Within r2SCAN, Tb$_{6}$MgO$_{6}$Cl$_{8}$ in P$\bar{3}$m1 is found to have a volumetric mass density of 5.17 g/cm³ and an energy above the convex hull of competing phases of 4 meV atom⁻¹.
Within r2SCAN+rVV10, Y$_{2}$Br$_{3}$Cl$_{3}$ in R3 is found to have a volumetric mass density of 3.38 g/cm³, an energy above the convex hull of competing phases of 11 meV atom⁻¹ and an E$_{coh}$ of 4.54 eV per atom.